## β-AgGaO₂
r2SCAN meta-GGA results
onset of strong absorption (10 per μm): 3.273 eV
reflectance at 589 nm: 13.09 %
refractive index at 589 nm: 2.096
extinction coefficient at 589 nm: 0.247
refractive index at 193 nm: 1.932
extinction coefficient at 193 nm: 0.702